At the GGA-PBEsol level, the (010) surface of NaMn3O6 [C2/m] (4.2 Å film) shows an E_vac − E_VBM of 5.2 eV. At the GGA-PBEsol level, BaSrUCoO6 [F-43m] shows a GH of 49.25 GPa, a VRH Young's modulus of 131.7 GPa, a max. Γ phonon freq. (computed cell) of 700.4 1/cm, an isotropic Poisson ratio (VRH) of 0.337, a vL (polycrystal) of 5.188 km s⁻¹ and an isotropic aggregate VS of 2.573 km s⁻¹. According to r2SCAN+D3(BJ), a sheet of ZrSnS4 [C2/m] (1 layer) has a conduction band minimum below the vacuum level of 5.3 eV. At the PET-OMat-S (machine-learned potential) level, trigonal Co7Ge3Si [P3m1, no. 156] shows a second-order elastic constant C44 of 54.22 GPa and an isotropic Poisson ratio (VRH) of 0.344. At the PET-OMat-S (machine-learned potential) level, orthorhombic Al4Co2Ru3Ta [Amm2, no. 38] shows an E_form of -0.6 eV per atom. At the GGA-PBEsol level, a neutral Rh interstitial in Y6RhTe2 [P31m] (27-atom cell) shows a DOS near EF (about ±0.4 eV) of 0.929 states/eV per atom. According to r²SCAN, neutral interstitial S (S_i) in triclinic La6GeAs3S2 [P-1, no. 2] (36-site supercell, all Δμ = 0 relative to the elemental phases) has a ΔEf of -0.6 eV. At the HSE06 level, a neutral Pd antisite on the Si site (Pd_Si) in orthorhombic PdZr2Si2 [Immm, no. 71] (calculated in a cell of 35 atoms) shows a DOS near EF (about ±0.4 eV) of 0.457 states/eV per atom. At the PBEsol+U level, Na2Li2NpO5 [Cm] shows a maximum local spin moment of 0.986 μ_B. At the r²SCAN level, tetragonal AlCo2U2 [P4/mbm, no. 127] shows a DOS near EF (about ±0.2 eV) of 1.474 states/eV per atom. At the GGA-PBEsol level, a neutral O interstitial in Hf5Si4 [P-31m] (54-atom cell, Si-rich) shows a ΔEf of -2.3 eV. At the r2SCAN+rVV10 level, Ag on the Pb site (Ag_Pb) in galena (PbS) [Fm-3m, no. 225] (1 out of 16) (remark: doubtful) shows a ΔE_sub of 1.4 eV. At the HSE06 level, monoclinic Lu3LaO6 [Cm, no. 8] shows an average distance between Lu and its 7 nearest neighbours of 2.388 Å and an average distance between La and its 7 nearest neighbours of 2.493 Å. At the LDA level, a neutral Ti-on-Si antisite (next to 2 Si, 4 Ta and 2 V) in TiTa2VSi8 [C2] (36-atom cell) shows a DOS near EF (about ±0.4 eV) of 0.477 states/eV per atom. At the GGA-PBEsol level, orthorhombic GaAlAg2Mg12 [Cmmm, no. 65] shows a volumetric mass density of 3.064 g cm⁻³, a mean nearest-neighbor separation of 2.938 Å, a cell parameter a of 6.421 Å, a cell length b of 15.91 Å, a lattice constant c of 6.409 Å and an average distance between Al and its 12 nearest neighbours of 2.998 Å. At the GGA-PBEsol level, rhombohedral Al3AuSc2 [R-3m, no. 166] shows a DOS near EF (about ±0.4 eV) of 0.719 states/eV per atom. According to HSE06, Ir7NiSn2Ge2 [Cm] (remark: doubtful: it includes the strain energy of another functional's geometry) has an E_form of -0.2 eV per atom. According to PET-OMAD-S (machine-learned potential), monoclinic HgCd4S2Te3 [Cm, no. 8] has a GH of 14.28 GPa, a VRH Young's modulus of 38.82 GPa, a max. Γ phonon freq. (computed cell) of 283.2 1/cm, an isotropic Poisson ratio (VRH) of 0.359, a vL (polycrystal) of 3.283 km s⁻¹ and an isotropic aggregate VS of 1.538 km s⁻¹. According to PET-OMat-S (machine-learned potential), a neutral vacant Ca site (Va_Ca) (next to 10 Ag and 8 Zn) in orthorhombic Zn5Ag5Ca2 [Pmmm, no. 47] (24-site supercell, all Δμ = 0 relative to the elemental phases) has a ΔEf of 2.4 eV. At the HSE06+D3(BJ) level, a neutral vacant Sn site (Va_Sn) (site 2 of 2) in trigonal Sn4TaSe10 [P-3m1, no. 164] (calculated in a cell of 45 atoms) (remark: doubtful: the cells may differ in a second way, such as a distortion that only some of them made, so their differences needn't come from the stated change) shows a DOS near EF (about ±0.4 eV) of 0.090 states/eV per atom. At the HSE06 level, rock-salt TaC shows a DOS near EF (about ±0.4 eV) of 0.252 states/eV per atom. According to r²SCAN, Ta on the Sn site (Ta_Sn) in a sheet of SnTeS4 (1 out of 12) has a total spin moment ms of the cell of 1 μ_B and a maximum local spin moment of 0.301 μ_B. According to HSE06, tetragonal Ga4Ag3InS8 [P4/m, no. 83] has a strong-absorption onset (α = 10 μm⁻¹) of 1.875 eV, a power reflection coefficient at 589 nm of 21.10 %, an optical constant n at 589 nm of 2.563, an extinction coefficient at 589 nm of 0.546, an optical constant n at 193 nm of 2.281 and an extinction coefficient at 193 nm of 1.938. According to HSE06, TaRhP [Pnma] has a calculated band gap of 0.0 eV. In the lab, it shows a band gap of 0 eV (C37 (Co2Si type), a metal, no gap). At the PET-OMat-S (machine-learned potential) level, TiAu3Zn2 [P4/mmm] shows a GH of 28.92 GPa, a VRH Young's modulus of 80.10 GPa, a second-order elastic constant C11 of 133.0 GPa, a second-order elastic constant C12 of 104.8 GPa, a second-order elastic constant C13 of 109.8 GPa and a second-order elastic constant C33 of 128.0 GPa. According to PET-MAD-S 1.6 (machine-learned potential), monoclinic GaSc3N4 [C2/m, no. 12] has a cell volume per atom of 11 Å³ per atom. According to HISS, monoclinic Sr5N2S2 [C2/m, no. 12] has a calculated band gap of 2.1 eV. At the HSE12 level, Pb4CdSeS2Te2 [C2/m] (remark: doubtful: it includes the strain energy of another functional's geometry) shows a ΔE_mix vs. R-3m Pb4CdSe3Te2 and R-3m Pb4CdS3Te2 of -0.027 meV per atom. At the GGA-PBEsol level, Si3Ge2Sn [I-4m2] shows a cell volume per atom of 23 Å³ per atom. At the HSE06 level, the (110) surface plane of tetragonal ZnAgZr4 [P4/mmm, no. 123] (9.2 Å thick film) shows a DOS near EF (about ±0.2 eV) of 0.794 states/eV per atom. According to GGA-PBEsol, the (100) surface plane of tetragonal SrRbSb [P4/nmm, no. 129] (8.4 Å thick film) has a surface energy γ of 0.4 J/m². At the revTPSS level, triclinic Ge8SSe6Te [P1, no. 1] shows a calculated HOMO-LUMO gap of 0.137 eV.